formula, symmetry, system, functional, result
Cs₃Li₂InSn₃ (101) surface, Pnma, -, r²SCAN, ionization potential (IP) 1.76 eV
Bi2PtO6, P21/c, -, r2SCAN+rVV10, average volume per atom 13.3 Å3/atom
Sr₂YBiSe₅, C2/m, -, r²SCAN, signed distance to the hull of all other phases (positive above) 10 meV/atom; E_coh 4.30 eV/atom
V₂B₂O₅, Pna2₁, -, r2SCAN+U, formation enthalpy -2.36 eV/atom
Fe₂TcO₅, P-3c1, -, HSE06, largest atom-resolved magnetic moment 3.93 Bohr magnetons; saturation magnetic polarisation J_s 0.00 T; energy by which FM order is favored over the best competing order -219 meV per magnetic atom
Ni₃TeO₆, R3, -, r2SCAN+U, shear modulus of elasticity 87 GPa; elastic modulus 224 GPa
Fe7CoAlSn, R3m, "double counting: fixed, bands: r2scan, kelvin: 600", "r2SCAN+DMFT at 600 K with a fixed double counting, paramagnetic", energy gap from paramagnetic DMFT 0.0 eV; maximum persistent local magnetic moment along one axis in the paramagnetic state (DMFT) 2.45 Bohr magnetons; largest DMFT instantaneous local moment m_inst along the spin quantisation axis 2.69 Bohr magnetons
Nb₂Ni₃P₄, P2/m, -, r2SCAN+rVV10, average volume per atom 14.3 Å3/atom